First-principles data

* first transition state in the aqueous cleavage of the Sn-N bond of SnF3-NHSn(OH)3 (a cluster model of the oxidised surface of a nitride of Sn) by HF with H3O⁺, 3 further explicit waters, etchant at 1 mol/L, its parts already together, a path on which the metal first binds the new group; at this point: Sn-F forms and 2 H transfers: B3LYP-D4/C-PCM d(Sn–N) for the bond to the leaving group 2.164 Å, magnitude of the imaginary wavenumber 58 cm^-1, forming Sn–F bond distance 3.392 Å, attack angle relative to the bond to the leaving group 70 degrees